1. Al$_{5}$NAsP$_{2}$Sb (Cm): AM05 (remark: doubtful: it includes the strain energy of another functional's geometry) energy of mixing ΔE$_{mix}$ (reference states: Al$_{5}$NAs$_{3}$Sb and Al$_{5}$NP$_{3}$Sb, both in space group Cm) 5.570 meV per atom
2. Al$_{5}$NAs$_{2}$PSb (Cm): vdW-DF-C09 energy of mixing ΔE$_{mix}$ (reference states: Al$_{5}$NAs$_{3}$Sb and Al$_{5}$NP$_{3}$Sb, both in space group Cm) -1.404 meV per atom